First-principles data

formula, symmetry, case, theory, result
C20H8F2Mn2O8S2, P-1, -, LDA+U, calculated smallest direct gap 2.092 eV
Li2RaSe4Si, I-42m, on the lattice of Li2RaGeSe4, r²SCAN, calculated band gap Eg 2.5 eV